Simulation summary

We ran SG4 on Li₂ZrCl₆ (R3̄) and found that its directionally averaged hole effective mass (harmonic mean) is 1.827 m₀.

When ordered Na₀.₂₅Li₁.₇₅O (Imm2) is calculated with HISS, the directionally averaged hole effective mass (harmonic mean) is 1.709 m₀ and the largest normal-mode wavenumber at the simulation cell's Brillouin-zone center is 694.0 cm^-1.

We ran BEEF-vdW on BeZn4S5 (I-4m2) and found that its directionally averaged hole effective mass (harmonic mean) is 0.443 m₀, its polycrystalline shear modulus in the Voigt-Reuss-Hill approximation is 37.37 GPa, its Hill-averaged Young's modulus is 95.74 GPa, its single-crystal elastic constant C11 is 129.6 GPa and its single-crystal elastic constant C12 is 30.34 GPa.

When MgCd₄ZnTe₆ (P3m1) is calculated with TASK, the directionally averaged hole effective mass (harmonic mean) is 0.372 m₀.

We ran PBEsol on BeZn₃STe₃ (R3m) and found that its directionally averaged hole effective mass (harmonic mean) is 0.232 m₀, its polycrystalline shear modulus in the Voigt-Reuss-Hill approximation is 28.97 GPa, its Hill-averaged Young's modulus is 74.34 GPa, its single-crystal elastic constant C11 is 99.78 GPa and its single-crystal elastic constant C12 is 36.15 GPa.

When Ag₃VS₂Se₂ (Cmm2) is calculated with r2SCAN+D3(BJ), the directionally averaged hole effective mass (harmonic mean) is 0.681 m₀.

When ordered Mg₀.₂₅Zn₀.₇₅F₂ (Immm) is calculated with PBEsol (remark: doubtful), the directionally averaged hole effective mass (harmonic mean) is 1.937 m₀.

We ran r2SCAN+SOC on BeCd₂ZnTe₄ (R3m) and found that its directionally averaged hole effective mass (harmonic mean) is 0.225 m₀.